{"formula": "cubic perovskite SrFeO₃", "sg": "Pm-3m", "xc": "DFT (PBEsol)", "remark": "doubtful", "density of states within about 0.4 eV of the Fermi level [states/eV per atom]": 0.260, "spin polarisation near the Fermi level [%]": -33.34}